Calculated properties

* amorphous Ca0.6Al0.2Ga0.2: r²SCAN (remark: a learned potential made the glass; not converged) 300 K thermopower 1.4 μV/K
* amorphous C0.95H0.05 (3.254 g/cc): r²SCAN+rVV10 (remark: a learned potential made the glass; the glass is under strong stress) pressure P 19.0 GPa
* amorphous Se50As35Ge15: r²SCAN+rVV10 (remark: a learned potential made the glass) isochoric specific heat capacity from harmonic phonons at 500 K 0.319 J/(g K), isochoric specific heat capacity from harmonic phonons at 600 K 0.321 J/(g K)
* amorphous Si0.4N0.4O0.2, Au_Si, mean over sites: HSE06 (remark: this method failed its lab check in oxides; a learned potential made the glass) (-/2-) thermodynamic transition level above the valence band edge 2.43 eV, (-/2-) thermodynamic transition level below the conduction band edge 2.25 eV